{"formula": "Si0.5Ge0.5(100), with OH on each dimer's Si and H on its Ge, on alternate sides of the row", "case": "surface Ge atom (bonded to H and 2 Si, and to C of the adsorbate; 1.4 Å below the adsorbate-free surface's top heavy atom) beside reacted C2H4 (inserted into a surface Ge-Si bond), coverage 0.82 per nm²", "xc": "r2SCAN on r2SCAN+rVV10 geometries", "remark": "one random arrangement of the alloy; other products may be lower", "ground-state partial charge on Ge from Bader analysis [e]": 0.47, "final-state partial charge on Ge from Bader analysis, including the charge of the core hole [e]": -0.01}
{"formula": "cubic Mo", "sg": "Im-3m", "case": "decohesion at a (100) layer of germanium atoms substituting for molybdenum, 2.52 Ge atoms/nm² (1 per 4 primitive in-plane cells), charge-neutral supercell, cleavage plane between atomic layers 1.58 Å apart, Ge in the crystal prior to cleavage", "xc": "DFT-r2SCAN", "remark": "r2SCAN probably overstates the clean faces' magnetism", "QTAIM atomic charge q(Ge) [e]": -0.56, "shortest Ge-Mo interatomic distance [angstrom]": 2.752, "out-of-plane expansion at the sheet [angstrom]": -0.01}
{"formula": "cubic Al1 Sc1", "sg": "Pm-3m", "case": "Ge diffusion by exchange with a vacancy, substitutional on the Al site, paired with V_Al", "xc": "DFT-r2SCAN", "Bader charge of Ge in the lowest-energy configuration [e]": -1.96, "m_Ge, lowest-energy state [Bohr magnetons]": 0, "ΔV_rel (ground state) [Å3]": -5.2, "d_min(Ge-Sc) in the lowest-energy configuration [angstrom]": 2.82, "d_min(Ge-Al) in the lowest-energy configuration [angstrom]": 3.44}
{"formula": "hexagonal N1 Ta1", "sg": "P-62m", "case": "additional atom of germanium, having replaced one N by kick-out, that N pushed off its site", "xc": "DFT-r2SCAN", "QTAIM atomic charge q(Ge) [e]": -0.74, "Ge magnetic moment [Bohr magnetons]": 0, "defect relaxation volume [Å3]": 20.3, "shortest Ge-N interatomic distance [angstrom]": 2.21, "shortest Ge-Ta interatomic distance [angstrom]": 2.32}
{"formula": "Ta2N", "sg": "P-31m", "case": "added Ge atom, having taken the site of one N, which it pushed off", "xc": "DFT-r2SCAN", "QTAIM atomic charge q(Ge) [e]": -1.30, "Ge magnetic moment [Bohr magnetons]": 0, "defect relaxation volume [Å3]": 19.2, "shortest Ge-Ta interatomic distance [angstrom]": 2.37, "shortest Ge-N interatomic distance [angstrom]": 2.71}
{"formula": "Ge", "case": "Bi-Ga pair (BiGe–GaGe), defect charge 0, lattice constants taken from experiment", "xc": "DFT-r2SCAN", "Ge Bader charge averaged over 3 atoms located 3.0 Å from the center of the defect [e]": -0.10, "Ge Bader charge averaged over 3 atoms located 3.4 Å from the center of the defect [e]": -0.02, "Ge Bader charge averaged over 5 atoms located 4.1 Å from the center of the defect [e]": 0.00, "Ge Bader charge averaged over 3 atoms located 4.9 Å from the center of the defect [e]": 0.00}
{"formula": "cubic N1 Zr1", "sg": "Fm-3m", "case": "Ge_i diffusion", "xc": "DFT-r2SCAN", "Bader atomic charge of germanium in the transition-state configuration [e]": -0.24, "local magnetic moment on Ge in the transition state [Bohr magnetons]": 0, "V_rel (saddle point) [Å3]": 27.5, "nearest germanium-nitrogen distance at the transition state [angstrom]": 1.86, "nearest germanium-zirconium distance at the transition state [angstrom]": 2.31}
{"formula": "cubic Ru1 Si1", "sg": "Pm-3m", "case": "Ge at the Si position (GeSi)", "xc": "DFT-r2SCAN", "QTAIM atomic charge q(Ge) [e]": 0.44, "Ge magnetic moment [Bohr magnetons]": 0, "defect relaxation volume [Å3]": 2.6, "shortest Ge-Ru interatomic distance [angstrom]": 2.55, "shortest Ge-Si interatomic distance [angstrom]": 2.93}
{"formula": "hexagonal La2O3", "sg": "P-3m1", "case": "Ge-vacancy pair (GeLa–VO), charge +1, on the O site with 4 La at 2.37 to 2.45 Å, atom: Ge with 3 O at 1.90 to 1.92 Å, part of the defect", "xc": "DFT-r2SCAN", "ground-state q_Bader(Ge) [e]": 1.22}
{"formula": "Ge interstitial in a-Ta2O5", "case": "total cell charge +1, mean over cells of the lowest-energy site", "xc": "DFT-r2SCAN", "remark": "a learned potential made the glass; charge or spin leaves the guest in some cells", "Bader effective charge of Ge, positive for electron loss [e]": 1.18, "total spin magnetic moment [Bohr magnetons]": 1}
{"formula": "hexagonal C1 W1", "sg": "P-6m2", "case": "Ge_i diffusion", "xc": "DFT-r2SCAN", "Bader atomic charge of germanium in the transition-state configuration [e]": 0.14, "local magnetic moment on Ge in the transition state [Bohr magnetons]": 0, "V_rel (saddle point) [Å3]": 16.5, "nearest germanium-carbon distance at the transition state [angstrom]": 2.09, "nearest germanium-tungsten distance at the transition state [angstrom]": 2.27}
{"formula": "substitutional Ge on the Ru site in amorphous Ru37Ta37N26", "case": "unweighted average over sites", "xc": "DFT-r2SCAN", "remark": "a learned potential made the glass", "Bader effective charge of Ge, positive for electron loss [e]": -0.34, "volume of the Bader basin of Ge [Å3]": 15.7, "μ(Ge) [Bohr magnetons]": 0, "shortest interatomic distance from Ge [angstrom]": 2.50}
{"formula": "an extra Ge atom in amorphous TiSi", "case": "relaxed from the largest voids, mean over sites", "xc": "DFT-r2SCAN", "remark": "a learned potential made the glass", "net atomic charge of Ge at its resting site from Bader analysis [e]": -1.12, "VB(Ge), relaxed site [Å3]": 19.9, "on-site magnetic moment of germanium in its relaxed configuration [Bohr magnetons]": 0, "distance from Ge to its nearest neighbor at rest [angstrom]": 2.43}